First-principles data

## Na<sub>3</sub>LiCl<sub>3</sub>Br [P4/mmm]
PBEsol results
remark: doubtful: the cell and its end members may not have kept one structure
mixing enthalpy with respect to Pm-3m Li<sub>4</sub>Cl<sub>3</sub>Br and Pm-3m Na<sub>4</sub>Cl<sub>3</sub>Br: 21.92 meV atom⁻¹

## NaLi<sub>3</sub>Cl<sub>3</sub>Br [Pm-3m]
PBEsol results
mixing enthalpy with respect to Pm-3m Li<sub>4</sub>Cl<sub>3</sub>Br and Pm-3m Na<sub>4</sub>Cl<sub>3</sub>Br: 20.19 meV atom⁻¹
ν<sub>VRH</sub>: 0.238
longitudinal wave speed c<sub>L</sub> in a polycrystal: 4.717 km/s
polycrystalline transverse sound velocity: 2.767 km/s
elastic Debye temperature θ<sub>D</sub>: 343.5 K